Calculated properties

crystal & symmetry & system & method & remark & result & measured \\
\hline
InAlPBi & #115 & - & PET-OMAD-S (machine-learned potential) & - & bulk modulus 52 GPa & - \\
HfIrAuSn & #119 & - & vdW-DF-cx & - & density of states within about 0.2 eV of the Fermi level 0.405 states/eV per atom; mean Fermi velocity 3.115 10⁵ m/s & - \\
BS & #164 & - & evGW0@r2SCAN & - & calculated band gap 3.58 eV & BS (rhombohedral (r-BS), R-3m): optical gap 3.1 eV (powder, absorption onset at 400 nm, p-type, UV-vis absorption) \\
YNiB2 & #38 & under uniaxial strain of +2.25% in the [100] direction & LDA & - & density of states within about 0.2 eV of the Fermi level 0.636 states/eV per atom; mean Fermi velocity 2.581 10⁵ m/s; energy relative to the unstrained cell 3.561 meV/atom; uniaxial stress, positive in tension 3.887 GPa & - \\
MgInBr2Cl & #123 & under uniaxial strain of +1% in the [110] direction & LDA & without LO-TO splitting & highest zone-center phonon frequency 370 cm-1 & - \\
Ca2Rh2Mg & #71 & - & PET-OMAD-S (machine-learned potential) & - & shear modulus (Hill average) 27.47 GPa; Young's modulus (Hill average) 72.56 GPa; Poisson's ratio (Hill average) 0.321; longitudinal speed of sound in a polycrystal 4.584 km/s; transverse speed of sound in a polycrystal 2.355 km/s; elastic Debye temperature 285.5 K & - \\
Sb2S2Te & #160 & - & LDA & - & formation energy -0.27 eV/atom & - \\
SiGe9 & Cm & - & MACE-MPA-0 (machine-learned potential) & - & elastic Debye temperature 345.7 K & - \\